Fe3In16La4 [P4/mmm]
functional: r²SCAN
NN Fe–In separation: 2.64 Å
smallest indium–indium separation d_min: 2.93 Å
NN La–In separation: 3.36 Å

LiNa2O4Rh [P2/m]
functional: r²SCAN
NN Rh–O separation: 1.89 Å
NN Li–O separation: 2.07 Å
NN Na–O separation: 2.26 Å

Nb3Zn3C [Fd-3m]
functional: r²SCAN
NN Nb–C separation: 2.17 Å
smallest zinc–zinc separation d_min: 2.53 Å

Al8Sr [I4/mmm]
functional: r²SCAN
smallest aluminum–aluminum separation d_min: 2.66 Å
NN Sr–Al separation: 3.15 Å

C3H3Br2Cu2N3 [P6_3mc]
functional: r²SCAN+rVV10
NN C–H separation: 1.08 Å
NN C–N separation: 1.33 Å
NN Cu–N separation: 1.96 Å
NN Cu–Br separation: 2.39 Å

Ir2RhSi2 [P-3m1]
functional: r²SCAN
NN Ir–Si separation: 2.39 Å
NN Rh–Si separation: 2.52 Å

CePrSbO2 [I4mm]
functional: r²SCAN
NN Ce–O separation: 2.30 Å
NN Pr–O separation: 2.38 Å
NN Ce–Sb separation: 3.54 Å

IrNi [Pnma]
functional: r²SCAN
NN Ni–Ir separation: 2.57 Å

HO24P7Ta2Tl2 [P2_1/m]
functional: r²SCAN
NN H–O separation: 0.99 Å
NN P–O separation: 1.46 Å
NN Ta–O separation: 1.93 Å
NN Tl–O separation: 2.75 Å

CrFO4P [P-1]
functional: r²SCAN+U
NN P–O separation: 1.52 Å
NN Cr–O separation: 1.86 Å
NN Cr–F separation: 1.91 Å

Au2CaF12 [P-4m2]
functional: r²SCAN+rVV10
NN Au–F separation: 1.89 Å
NN Ca–F separation: 2.48 Å

RhAu2Zn6 [C2/m]
functional: r²SCAN
smallest zinc–zinc separation d_min: 2.57 Å
NN Rh–Zn separation: 2.59 Å
NN Au–Zn separation: 2.65 Å

Cs3F8Sb [P6_3mc]
functional: r²SCAN
NN Sb–F separation: 1.96 Å
NN Cs–F separation: 3.00 Å

Y3Ir2PdIn2Sn [Amm2]
functional: r²SCAN
NN Pd–Sn separation: 2.73 Å
NN Pd–In separation: 2.77 Å
NN Ir–Sn separation: 2.81 Å
NN Y–Ir separation: 2.98 Å

LiMo4Nd2O16Tl [C2/c]
functional: r²SCAN
NN Mo–O separation: 1.73 Å
NN Li–O separation: 2.01 Å
NN Nd–O separation: 2.37 Å
NN Tl–O separation: 2.77 Å

AlCuLa2Se5 [Cmc2_1]
functional: r²SCAN
NN Cu–Se separation: 2.36 Å
NN Al–Se separation: 2.44 Å
NN La–Se separation: 3.05 Å

K4NbO12Pa3 [Im-3m]
functional: r²SCAN
NN Nb–O separation: 2.03 Å
NN Pa–O separation: 2.13 Å
NN K–O separation: 3.02 Å

BaK2O7Pu2 [I4/mmm]
functional: r²SCAN+U
NN Pu–O separation: 1.96 Å
NN K–O separation: 2.64 Å
NN Ba–O separation: 2.94 Å

Fr2GeP2 [Ibam]
functional: r²SCAN+rVV10
NN Ge–P separation: 2.36 Å
NN Fr–P separation: 3.58 Å

TlCaO2Br [P21/m]
functional: r²SCAN
NN Tl–O separation: 2.06 Å
NN Ca–O separation: 2.29 Å
NN Tl–Br separation: 2.84 Å

IrLaPRhSn [P4/nmm]
functional: r²SCAN
NN Rh–P separation: 2.29 Å
NN Ir–P separation: 2.47 Å
NN Rh–Sn separation: 2.79 Å
NN La–Rh separation: 3.11 Å

K2ZnSiTe4 [I-42m]
functional: r²SCAN+rVV10
NN Si–Te separation: 2.54 Å
NN Zn–Te separation: 2.69 Å
smallest potassium–potassium separation d_min: 3.45 Å

Ni2Pt3Rh4 [C2/m]
functional: r²SCAN
NN Ni–Pt separation: 2.61 Å
NN Ni–Rh separation: 2.66 Å
NN Rh–Pt separation: 2.67 Å
smallest rhodium–rhodium separation d_min: 2.67 Å

HgI3Pu [P-1]
functional: r²SCAN+rVV10
NN Pu–I separation: 3.08 Å
smallest mercury–mercury separation d_min: 3.21 Å